Calculated properties

When a nearest-neighbor B_Si–Pt_Si pair in Si (silicon) (lowest-energy structure taken separately for each charge) is calculated with DD-r2SCAN, the lowest principal value of the elastic dipole tensor for q = -1, EF = E_VBM (positive = expansive) is -18.1 eV, the elastic dipole P_mid (intermediate eigenvalue, positive for outward expansion of the crystal), charge -1, EF = VBM is -18.1 eV and the maximum eigenvalue of the elastic dipole tensor Pij for q = -1 and EF = E_VBM (positive = expansive) is -3.7 eV.
We ran RPBE on HBr/RuO2(110), clean surface (coverage 0.85 per nm², reacted: split into Br (on Ru) and H (on O), 1 Br-H bond opened) (remark: the slab's magnetism is unchecked) and found that its shortest bond from adsorbate Br to surface Ru is 2.52 Å.
When orthorhombic Au2Ca (No. 74) is calculated with r2SCAN (remark: not checked against measurements), the Ca s-orbital share of the PDOS at EF is 27 %, the Ca p-state weight in the summed PDOS at EF is 4 %, the percentage Ca d character of the projected density of states at the Fermi level is 12 %, the Au s-orbital share of the PDOS at EF is 25 %, the Au p-state weight in the summed PDOS at EF is 21 % and the percentage Au d character of the projected density of states at the Fermi level is 11 %.
When the band of the rock of CH3 bonded to Si (the highest in wavenumber of 3 such; 3 modes per cell) at the reacting site before the step O-SiMe3* + SiH(NMe2)3 → O-SiH(NMe2)2* + SiMe3(NMe2) (earlier: SiMe3(NMe2) binds at O-H and loses NMe2 as HNMe2) on α-cristobalite SiO2(101) with 4.9 single silanols per nm² (1.6 nm² cell) is calculated with rev-vdW-DF2 (remark: not checked against measurements), the IR intensity per cell with the field normal to the surface is 35 km/mol.
We ran r2SCAN+rVV10 on an N atom (bonded to H and 2 C, and to Ir of the surface) of intact adsorbed HNEtMe on Ir(111)-(2×2) with 0.25 ML of O in fcc sites (adsorption density 0.98 nm⁻²) and found that its bonded N–H distance is 1.02 Å, its shortest N–C bond length is 1.48 Å, its length of the longest nitrogen–carbon bond is 1.50 Å, its N–Ir(surf) bond length is 2.20 Å and its height relative to the topmost heavy atom of the surface before adsorption is 1.1 Å.
When Cd_Zr in HfZrO4 (HZO) (No. 4) (ordered alloy, chemical potentials referenced to the elemental phases) is calculated with r2SCAN with HSE06 band edges (remark: not checked against measurements), the defect formation energy at mid-gap is 7.53 eV and the stable charge state q at midgap EF is -2 e.
We ran r2SCAN+rVV10 on BCl3 adsorbed on the bare (10-10) facet of Ru (adsorbed without dissociation, 1.09/nm²) (remark: at best metastable, as a reacted form is lower in r2SCAN+rVV10) and found that its E_def(surface) is 0.15 eV, its adsorbate distortion energy is 2.87 eV, its adsorbate-slab interaction energy, excluding deformation energies is -5.62 eV, its nonlocal correlation contribution to the adsorption energy (dispersion) is -0.60 eV, its ΔE_ZPE on adsorption is -0.03 eV and its maximum harmonic frequency of the adsorbate is 575 cm^-1.
When Ca_Al in AlN (aluminum nitride) (charge +1, spin 1, about Cs symmetry, nucleus: Al with 4 N at 1.87 to 1.90 Å, 4.54 Å from the atom with the most spin, mean of 2 alike) is calculated with DD-PBE0 on HSE06 geometries (remark: the isotropic part lacks core polarization), the isotropic ²⁷Al HFCC is 1.62 MHz and the ²⁷Al dipolar hyperfine coupling b (A∥ = a_iso + 2b) is 0.81 MHz.
We ran r2SCAN-D4//ωB97X-D3(BJ) on the gas-phase protolysis WCl4I + HI → WCl3I2 + HCl (remark: the same calculation in ωB97M-V missed its lab check on transition metals' reaction enthalpies; strong spin-orbit coupling is left out) and found that its heat of reaction ΔH at 298 K is 5.7 kJ mol⁻¹.
When a shorted capacitor of wurtzite ZnO (0001) between N-ended VN(111) electrodes (8 cation planes thick, rock-salt VN strained to fit the film, abrupt single-domain model) is calculated with spin-polarized r2SCAN+rVV10 on geometries relaxed without spin (remark: the same calculation in r2SCAN+rVV10 missed its lab check; an electrode reconstructed; a band edge is near the Fermi level in r2SCAN+rVV10, so carriers may spill into the film; includes any change in the interface's bonding), the electron barrier with polarization pointing away from the electrode minus that with it pointing toward the electrode is 0.70 eV.
When Na_i in cubic RuSi (ruthenium monosilicide) (No. 221) is calculated with optB86b-vdW on r2SCAN geometries (remark: not checked against measurements; it pushes an atom of Si off its site), the E_sol(Na) vs. bulk Na is 7.10 eV.
When a 5-layer stack of H-MoTe2 in AbA CaC AbA BcB CaC stacking (stacking written from the bottom layer up, anion sites capitalized) is calculated with r2SCAN+rVV10 (remark: not checked against measurements), the CB edge position (0.60 of the way from the zone centre to K) vs. top vacuum level is -4.098 eV, the layer-resolved CBM weight (layer 1, numbered bottom to top) is 14 %, the layer-resolved CBM weight (layer 2, numbered bottom to top) is 44 %, the layer-resolved CBM weight (layer 3, numbered bottom to top) is 30 %, the layer-resolved CBM weight (layer 4, numbered bottom to top) is 10 % and the layer-resolved CBM weight (layer 5, numbered bottom to top) is 2 %.